r2SCAN+rVV10 run on Ru(0001) (clean surface), reaction HfCp(NMe2)3 → Hf(C5H5)(NMe2)2* + NMe2* (HfCp(NMe2)3 = (cyclopentadienyl)tris(dimethylamido)hafnium) at a full inhibitor layer of HCOOH (bound by HCOOH → CHO2* + ½ H2; 7.6 per nm²), less one molecule per cell,, 1.57 nm² cell (remark: not checked against measurements; the inhibitors move aside, over an unknown barrier) finished: adsorbed-product state energy with respect to the isolated reactants = -0.91 eV
rev-vdW-DF2 run on reaction of adsorbed MoO2Cl2 with adsorbed SiH3 to form adsorbed MoO2Cl and SiH3Cl on Mo(111) (remark: this method puts whole depositions too far uphill) finished: energy change of the surface reaction, each species adsorbed on its own = 1.41 eV